Sr₂Cu₂CoO₂Se₂ (space group I4/mmm) | r2SCAN | elastic shear modulus 39 GPa | Young's modulus 101 GPa
YAsS₄ (space group P1̄) | r2SCAN+rVV10 | elastic shear modulus 13 GPa | Young's modulus 32 GPa
Zr₂Rh₅Ga (space group P4/mmm) | r2SCAN | elastic shear modulus 97 GPa | Young's modulus 253 GPa
Mg₅O(OH)₈ (space group P3̄m1) | r2SCAN+rVV10 | elastic shear modulus 44 GPa | Young's modulus 108 GPa
YMgAu (space group P6̄2m) | r2SCAN | elastic shear modulus 25 GPa | Young's modulus 67 GPa
Ti₃Pd₂ (space group P4/mmm) | r2SCAN | elastic shear modulus 55 GPa | Young's modulus 148 GPa
CaRh3B2 (space group P6/mmm) | r2SCAN | elastic shear modulus 112 GPa | Young's modulus 284 GPa
grattarolaite (Fe₃O₃(PO₄)) (space group R3m) | r2SCAN+U | elastic shear modulus 54 GPa | Young's modulus 145 GPa